Simulation summary

Within r2SCAN+rVV10, LaTe$_2$O$_5$Cl (space group P$\bar{1}$) is found to have a mass per unit volume of 5.31 g/cm3 and an E$_{coh}$ of 4.73 eV/atom.

SrCa$_2$Tl$_3$ (space group P4/mmm) was studied in DFT (r2SCAN), where its mass per unit volume equals 7.14 g/cm3, its formation energy with respect to competing phases equals 6 meV per atom, its E$_{coh}$ equals 2.56 eV/atom and its density of states at the Fermi energy equals 0.47 per eV per atom.

Within r2SCAN+rVV10, InSn$_2$IBr$_4$ (space group I4/mcm) is found to have a mass per unit volume of 5.07 g/cm3, a formation energy with respect to competing phases of 39 meV per atom and an E$_{coh}$ of 2.84 eV/atom.

K$_3$AgF$_4$ (space group Pm$\bar{3}$m) was studied in DFT (r2SCAN), where its mass per unit volume equals 3.56 g/cm3, its formation energy with respect to competing phases equals 27 meV per atom and its E$_{coh}$ equals 3.58 eV/atom.

CeThC$_2$ (space group R$\bar{3}$m) was studied in DFT (r2SCAN), where its mass per unit volume equals 8.93 g/cm3, its formation energy with respect to competing phases equals 73 meV per atom, its E$_{coh}$ equals 6.58 eV/atom and its density of states at the Fermi energy equals 0.53 per eV per atom.

Hg$_2$AlF$_5$·2H$_2$O (space group I4cm) was studied in r2SCAN+rVV10, where its mass per unit volume equals 6.02 g/cm3 and its E$_{coh}$ equals 3.75 eV/atom.

Within DFT (r2SCAN), YZrSe2 (space group R-3m) is found to have a mass per unit volume of 6.31 g/cm3, a formation energy with respect to competing phases of 214 meV per atom, an E$_{coh}$ of 5.31 eV/atom and a density of states at the Fermi energy of 0.42 per eV per atom.

potassium metatitanate (space group Cmc2$_1$) was studied in DFT (r2SCAN), where its mass per unit volume equals 2.53 g/cm3 and its E$_{coh}$ equals 5.11 eV/atom. Experimentally, K2TiO3 (orthorhombic, Cmcm) has a density of 3.1 g/cm³ (298 K).

Within r2SCAN+rVV10, hafnium triselenide (space group P2$_1$/m) is found to have a mass per unit volume of 7.30 g/cm3, a formation energy with respect to competing phases of -14 meV per atom and an E$_{coh}$ of 4.87 eV/atom.

antiperovskite Mg$_3$SbN was studied in DFT (r2SCAN), where its mass per unit volume equals 4.23 g/cm3, its formation energy with respect to competing phases equals -37 meV per atom and its E$_{coh}$ equals 3.25 eV/atom.

Within r2SCAN+rVV10, LaBr4O2(ClO2) (space group P-1) is found to have a mass per unit volume of 4.12 g/cm3 and an E$_{coh}$ of 3.12 eV/atom.

Within DFT (r2SCAN), RbAu$_3$Ga$_2$ (space group Pnma) is found to have a mass per unit volume of 10.17 g/cm3, a formation energy with respect to competing phases of -22 meV per atom, an E$_{coh}$ of 3.14 eV/atom and a density of states at the Fermi energy of 0.28 per eV per atom.

Within r2SCAN+rVV10, BaMgHgP (space group P4/nmm) is found to have a mass per unit volume of 5.95 g/cm3, a formation energy with respect to competing phases of 89 meV per atom, an E$_{coh}$ of 2.92 eV/atom and a density of states at the Fermi energy of 0.37 per eV per atom.

LiLuO$_2$ (space group I4$_1$/amd) was studied in DFT (r2SCAN), where its mass per unit volume equals 7.50 g/cm3, its formation energy with respect to competing phases equals 7 meV per atom and its E$_{coh}$ equals 6.07 eV/atom.

LiZn$_2$ (space group Cmcm) was studied in DFT (r2SCAN), where its mass per unit volume equals 5.55 g/cm3, its formation energy with respect to competing phases equals -3 meV per atom, its E$_{coh}$ equals 1.70 eV/atom and its density of states at the Fermi energy equals 0.20 per eV per atom.

Li$_2$GeN$_2$ (space group P$\bar{3}$m1) was studied in DFT (r2SCAN), where its mass per unit volume equals 4.40 g/cm3.

Within DFT (r2SCAN), A15 Mo$_3$Os is found to have a mass per unit volume of 12.94 g/cm3, a formation energy with respect to competing phases of 26 meV per atom, an E$_{coh}$ of 6.24 eV/atom and a density of states at the Fermi energy of 0.91 per eV per atom. Measurements on it find a density of 13.1 g/cm³ (approximate).

Within r2SCAN+rVV10, Nd3TiAs5 (space group P63/mcm) is found to have a mass per unit volume of 7.15 g/cm3, a formation energy with respect to competing phases of 64 meV per atom and a density of states at the Fermi energy of 0.24 per eV per atom.

N-phase sodium niobium oxide was studied in DFT (r2SCAN), where its mass per unit volume equals 4.55 g/cm3, its formation energy with respect to competing phases equals -51 meV per atom and its E$_{coh}$ equals 5.95 eV/atom. In experiments on NaNbO3 (natroniobite), the density is 4.4 g/cm³ (natural mineral).

Within DFT (r2SCAN), K$_2$NbO$_3$(OH) (space group Pm) is found to have a mass per unit volume of 3.64 g/cm3, a formation energy with respect to competing phases of 6 meV per atom and an E$_{coh}$ of 5.00 eV/atom.

Within DFT (r2SCAN), TbOs$_2$SiC (space group Cmcm) is found to have a mass per unit volume of 12.68 g/cm3, a formation energy with respect to competing phases of -30 meV per atom and a density of states at the Fermi energy of 0.41 per eV per atom.

Within r2SCAN+rVV10, calcium thiocyanate (space group C2/m) is found to have a mass per unit volume of 1.95 g/cm3 and an E$_{coh}$ of 5.29 eV/atom.

calcium scandate (space group Fd$\bar{3}$m) was studied in DFT (r2SCAN), where its mass per unit volume equals 3.46 g/cm3, its formation energy with respect to competing phases equals 25 meV per atom and its E$_{coh}$ equals 6.74 eV/atom. In the lab, CaSc2O4 (Pnma) shows a density of 3.89 g/cm³.

Tl2TeBr6 (space group Fm-3m) was studied in r2SCAN+rVV10, where its mass per unit volume equals 5.78 g/cm3, its formation energy with respect to competing phases equals 16 meV per atom and its E$_{coh}$ equals 2.46 eV/atom.